Simulation summary

HfRuCoAl (F-43m, #216), (110) facet, slab thickness = 6.5 Å / hybrid DFT (HSE06) / work function φ 4.10 eV
IrNi5 (Amm2, #38), neutral missing nickel atom (v_Ni) (site 3 of 5), 36-atom supercell / r2SCAN+rVV10 / N(E) within ~0.4 eV of E_F 1.235 states/eV per atom / spin polarization near E_F -61.92 % / total magnetic moment per cell 26.03 Bohr magnetons / highest spin magnetic moment among all atomic sites 0.916 Bohr magnetons
Nb8Al (Fmmm, #69) / SG4 / N(E) within ~0.4 eV of E_F 1.075 states/eV per atom
La2Ti2O7, (110)-cut slab, thickness t ≈ 12 Å (ordered-cell indices), S substitution at the outermost O sites / DFT-PBEsol / mean NN distance 1.931 Å / vertical height h between the lowest and highest atoms 11.46 Å / distance from a substituted site to the nearest host atom in the film 2.296 Å
In5Al3PSb7 (Pm, #6), neutral missing antimony atom (v_Sb) (site 2 of 7), 32-atom supercell / DFT (r2SCAN) / average outward breathing displacement of the defect's nearest neighbours -0.218 Å / maximum host-atom displacement Δr_max 0.678 Å
CaAg2GeS4 (I222, #23) / r2SCAN+D3(BJ) / heat of formation -0.88 eV atom⁻¹
Ti7Al (Fm-3m, #225), gallium dopant on an aluminum site (Ga_Al), on 1 of 4 sublattice sites / PET-OMat-S (machine-learned potential) / ΔE_sub -0.17 eV
Co7Ge2Si2 (P3m1, #156), neutral missing cobalt atom (v_Co) (site 2 of 7), 33-atom supercell / hybrid DFT (HSE06) / N(E) within ~0.4 eV of E_F 0.200 states/eV per atom / spin polarization near E_F -9.99 % / total magnetic moment per cell 28.33 Bohr magnetons / highest spin magnetic moment among all atomic sites 2.076 Bohr magnetons